crystal	symmetry	theory	mixing enthalpy with respect to I41/a KTlCl<sub>4</sub> and I41/a NaTlCl<sub>4</sub> [meV atom⁻¹]
KNaTl<sub>2</sub>Cl<sub>8</sub>	I-4, No. 82	r2SCAN meta-GGA	5.484